Simulation summary

When the (N_O + Al_La) complex in A-type lanthanum oxide (charge 0, spin 1/2, on the O site with 6 La at a mean 2.73 Å, about Cs symmetry, nucleus: La with 6 O at 2.39 to 2.74 Å and 1 N at 2.43 Å, 2.43 Å from the atom with the most spin) is calculated with DD-PBE0 on HSE06 geometries (remark: this charge is never the stable one; the isotropic part lacks core polarization), the isotropic HFCC for lanthanum-139 is 260 MHz and the anisotropic ¹³⁹La hyperfine coupling constant b (A∥ = a + 2b) is 61.8 MHz.